Calculated properties

[r²SCAN with broken-symmetry determinants] NV⁻ center with one side and one back Sn atom in 3C-SiC containing 5.82% ¹³C and 1% ²⁹Si under (+1.2, +0.6, 0)% strain: energy of the spin-zero state above the triplet = 0.11 eV